DFT results

compound & space group & functional & remark & result \\
\hline
Al5 Bi3 Se3 & Pmm2, orthorhombic & HLE16 & - & hole effective mass (harmonic mean over directions) 0.124 m₀ \\
Al1 P1 Se1 Si1 & P3m1, trigonal & rev-vdW-DF2 & without LO-TO splitting & highest phonon wavenumber at q = 0 (without LO–TO splitting) 502 cm⁻¹ \\